Ag2ZrTeO6 (R-3) by r2SCAN, averaged at 300 K → mean hole effective mass m_h* 2.85 m0
MgBr2 (P-3m1) by r2SCAN, averaged at 300 K → mean hole effective mass m_h* 1.24 m0
Sc3Ni2PtBi3 (I-4m2) by r2SCAN+rVV10, averaged at 300 K → mean hole effective mass m_h* 0.36 m0
Bi3O2SBr3 (P4mm) by r2SCAN+rVV10, averaged at 300 K → mean hole effective mass m_h* 0.22 m0